First-principles data

formula; symmetry; case; method; remark; result
Li3Au4; No. 71; -; r²SCAN; -; "lattice parameter a 2.831 angstrom; unit cell dimension b 3.775 angstrom; lattice parameter c 20.35 angstrom; mass per unit volume 12.35 g/cm3; mean nearest-neighbour distance 2.715 angstrom; avg. distance from Li to its 12 NNs 2.800 angstrom"
Zn5Ag4Pd; No. 123; (101) slab, 6.0 Å film; r²SCAN; -; work function 4.1 eV
Mn2Fe5Co; R3m; (11-20) surface, 6.0 Å film; PBEsol; doubtful; total magnetic moment per atom 1.3 μB per atom
AlGa6La; No. 123; -; r2SCAN+SOC; -; N(E) within ~0.4 eV of E_F 0.319 states/eV per atom
covellite copper(II) sulfide; -; neutral V_Cu (4-fold site), 36-atom cell, S-rich; WC; doubtful: it includes the strain energy of another functional's geometry; formation energy 0.5 eV
CsCO3; No. 167; (11-20) slab, 5.9 Å film; r²SCAN; -; "mean nearest-neighbour distance 1.611 angstrom; extent of the slab's atomic coordinates along the surface normal 4.199 angstrom; shortest interatomic distance 1.261 angstrom"
Rh4Pd; -; (001) film, about 14 Å thick ({110} on the underlying cubic axes), with Pt for the outermost Rh; PBEsol; -; "mean nearest-neighbour distance 2.634 angstrom; out-of-plane distance between the outermost atoms 12.00 angstrom; distance from a substituted site to the nearest host atom in the film 2.627 angstrom"
La3TiSb5; P63/mcm; Ga substituting for Sb (8-fold site), 1 in 20; optPBE-vdW; -; N(E) within ~0.4 eV of E_F 0.451 states/eV per atom
LaO2; No. 12; (010) slab, 8.2 Å film; HSE06; -; "mean nearest-neighbour distance 2.012 angstrom; extent of the slab's atomic coordinates along the surface normal 6.076 angstrom; shortest interatomic distance 1.458 angstrom"
Nb6Mo5Al; Immm; (001) surface, 13.6 Å film; r²SCAN; -; work function 4.7 eV
In4MnMgSe7S; No. 8; -; PET-OMat-S (machine-learned potential); -; cell volume per atom 26 Å3/atom
CaSr2BaTe4; No. 10; Bi_Te (next to 2 Ba, 1 Ca and 3 Sr), 1 in 16; mBEEF; -; "calculated largest gap near E_F 1.400 eV; calculated energy gap between occupied and unoccupied states 0.298 eV"
Sr5N2S2; C2/m; -; TASK; -; directionally averaged hole effective mass (harmonic mean) 2.575 m₀
Sr2Rh4ZnSn3; P-4m2; -; HSE06; -; N(E) within ~0.4 eV of E_F 0.357 states/eV per atom
Sn3GeS4Se4; No. 16; -; r2SCAN+D3(BJ); -; calculated E_g 1.7 eV
Cd6SSe5; No. 157; (10-10) slab, 6.4 Å film; PBEsol; -; VBM depth below vacuum 5.9 eV